DFT results

Within RPBE, the Cr atom at the [1$\bar{2}$10]-axis symmetric tilt grain boundary on the (10$\bar{1}$1) plane of hcp Ru (solute coverage of one atom per 0.66 nm²) (remark: only its sign in r2SCAN was checked against measurements) is found to have a Rice-Wang change in the work of separation per solute atom (negative if embrittling) (solute at its most stable site on either fracture surface) of 0.30 eV.
Mo in the symmetric tilt Σ3(112)/[1$\bar{1}$0] GB of fcc Cu (solute coverage of one atom per 0.63 nm²) was studied in RPBE (remark: only its sign in r2SCAN was checked against measurements), where its Rice-Wang change in the work of separation per solute atom (negative if embrittling) (solute at its most stable site on either fracture surface) equals 0.09 eV.
As at the Σ5 (210)[001] symmetric tilt grain boundary in bcc Mo (one solute atom per 0.89 nm²) was studied in PBEsol (remark: only its sign in r2SCAN was checked against measurements), where its Rice-Wang change in the work of separation per solute atom (negative if embrittling) (solute at its most stable site on either fracture surface) equals -1.75 eV.
Within PBEsol, Sb substituting for Si at the coincidence interface of Si-terminated CoSi2(111) with N-terminated wurtzite AlN(000-1) (one solute atom per 1.10 nm², matched at 9:13 surface cells, rotated by 13.9°, AlN strained by 0.7% and 0.7%) (remark: the same calculation in r2SCAN missed its lab check; an idealized interface, with no sites tried inside the AlN; the conductor would break within itself first) is found to have a Rice-Wang change in the work of separation per solute atom (negative if embrittling) (solute on the CoSi2 fracture surface) of -1.17 eV.